{"compound": "La6MgIn", "space_group": "Fm-3m", "method": "isotropic Eliashberg theory in PBEsol", "superconducting transition temperature from isotropic Eliashberg theory [K]": 6.3}
{"compound": "Ca4BiO3", "space_group": "P63/mmc", "method": "rev-vdW-DF2", "mass density [g cm⁻³]": 4.99, "E_hull (compound itself excluded from the hull) [meV atom⁻¹]": 139, "DOS at the Fermi level [per eV per atom]": 0.18}
{"compound": "Ta2Zr", "space_group": "P-3m1", "method": "r²SCAN+D4", "net magnetic moment μ [μ_B/atom]": 0.00}
{"compound": "BNb5Ti2", "space_group": "Cmcm", "method": "r²SCAN", "E_form [eV/atom]": -0.18}